1. Li6Nd(BO3)3 (space group P21/c): DFT-HSE06 (remark: 4f levels left out) calculated least direct gap 6.34 eV
2. cubic BaPbO3 (space group Pm-3m): DFT-HSE06 calculated band gap with spin-orbit coupling 0.00 eV
3. FrLuHgS3 (space group Cmcm): r2SCAN+rVV10 mean electron mass 0.34 electron masses
4. NiGaGe (space group F-43m): DFT-r2SCAN mean Bader charge (Ni) -0.50 e, mean Bader charge (Ga) 0.49 e, mean Bader charge (Ge) 0.01 e
5. LiSc2SbO6 (space group R3): DFT-r2SCAN hole mass (in the ab plane) 10 m_e, hole mass (along c) 7.9 m_e
6. NdMoO4Br (space group P-1): r2SCAN shifted to the HSE06 gap refractive index at 589 nm (at 3° from b) 1.94, refractive index at 589 nm (nearly perpendicular to the bc plane) 2.07, refractive index at 589 nm (at 18° from c) 2.12
7. BaH2I (space group Amm2): r2SCAN+rVV10 hole density of states mass 2.3 m_e, effective density of valence states at 300 K 9e+19 per cm³, distance to the next valence band 0.87 eV
8. Mg2Ni5CuB2 (space group P4/mbm): DFT-r2SCAN energy of formation -0.28 eV per atom
9. Ba2Sr2Bi2S (space group I4/mmm): r2SCAN shifted to the HSE06 gap + spin-orbit coupling refractive index at 589 nm (across c) 3.42, refractive index at 589 nm (along c) 3.58
10. Nb3Al3C (space group Fd-3m): DFT-r2SCAN energy of formation -0.51 eV per atom
11. MnCu4Zn7 (space group P-1): DFT-r2SCAN net moment 0.00 μB per atom
12. Rb3KVCl6 (space group R-3c): r2SCAN+U+rVV10 electrons per atom (filled shells, Cl 3p) 5.7, band centre from the valence band top (filled shells, Cl 3p) -3.12 eV
13. Ba2Cu5F14 (space group C2/c): DFT-r2SCAN elastic constant (C44) 24.2 GPa, elastic constant (C55) 16.8 GPa, elastic constant (C66) 8.6 GPa, elastic constant (C15) -5.0 GPa, elastic constant (C25) -4.7 GPa, elastic constant (C35) 3.7 GPa
14. NaAgSbBr6 (space group P312): r2SCAN+rVV10 volume 30.2 Å³ per atom
15. RuPd2In3 (space group P4/mmm): DFT-r2SCAN colour CIELAB (L*) 73, colour CIELAB (a*) 9, colour CIELAB (b*) 3, colour CIELAB (C*) 9
16. YAgTeS (space group P21): r2SCAN+rVV10 energy of formation -1.30 eV per atom
17. Mg2RhIr (space group Cm): DFT-r2SCAN mean interband ε2 from 800 to 2500 nm 24
18. Ti5Rh6Ga (space group Immm): DFT-r2SCAN resistivity times mean free path along worst axis 45.2 ×10⁻¹⁶ Ω m²
19. Ti(CO3)2 (space group P21/c): r2SCAN shifted to the HSE06 gap onset of direct absorption at 1 per μm 3.98 eV, calculated onset above band gap 0.44 eV, onset of direct absorption at 10 per μm 4.34 eV, direct absorption at 589 nm 0.00 per μm, efficiency of an ideal solar cell 0.5 μm thick by direct absorption 0.3 %
20. cubic K2TeBr6 (space group Fm-3m): r2SCAN+rVV10 band centre from the valence band top (filled shells, Br 4p) -1.85 eV
21. Mg2ZnSn2 (space group Ibam): DFT-r2SCAN resistivity times mean free path along worst axis 20.3 ×10⁻¹⁶ Ω m²
22. Sm4Pd4Si3 (space group C2/c): DFT-r2SCAN mean Bader charge (Sm) 1.50 e, mean Bader charge (Pd) -1.09 e, mean Bader charge (Si) -0.54 e
23. YRh7 (space group Fm-3m): DFT-r2SCAN field gradient Vzz (Y) 0.00 ×10²¹ V/m²
24. Rb2Y4Cu4S9 (space group C2/m): DFT-r2SCAN energy above hull 1 meV/atom, cohesive energy 4.82 eV/atom, density 4.30 g/cm³
25. YCuSnTe3 (space group Cmcm): r2SCAN+rVV10 field gradient Vzz (Sn) -4.77 ×10²¹ V/m², field gradient's asymmetry (Sn) 0.49
26. Fe-langasite Sr3Fe3NbSi2O14: r2SCAN+U shifted to the HSE06 gap refractive index at 589 nm (across c) 1.90, refractive index at 589 nm (along c) 1.97
27. Zr2Rh5Pt (space group Pbam): DFT-r2SCAN plasma frequency 5.27 eV, rms Fermi velocity 5.02 ×10⁵ m/s, resistivity times mean free path 9.52 ×10⁻¹⁶ Ω m², lowest plasma frequency 5.02 eV, highest plasma frequency 5.62 eV, resistivity times mean free path along best axis 8.60 ×10⁻¹⁶ Ω m²
28. CoPt2 (space group I4/mmm): DFT-r2SCAN volume 14.0 Å³ per atom
29. YIrPdSi2 (space group I-4m2): DFT-r2SCAN plasma frequency 3.82 eV, rms Fermi velocity 4.57 ×10⁵ m/s, resistivity times mean free path 17.1 ×10⁻¹⁶ Ω m², lowest plasma frequency 3.51 eV, highest plasma frequency 4.39 eV, resistivity times mean free path along best axis 15.1 ×10⁻¹⁶ Ω m²
30. Cs2VTe3 (space group Cmcm): r2SCAN+rVV10 shifted to the HSE06 gap refractive index at long wavelengths 2.76, electronic permittivity 7.62, refractive index at 589 nm 2.60, birefringence at long wavelengths 0.654, birefringence at 589 nm 0.555, onset of direct absorption at 1 per μm 0.94 eV
31. CrPoCl (space group Pmmn): r2SCAN+rVV10 states at Fermi level with spin-orbit coupling 0.28 per eV per atom
32. La2Ni3Ga (space group P63/mmc): DFT-r2SCAN wavelength (dip in reflectance) 440 nm, reflectance (dip in reflectance) 51 %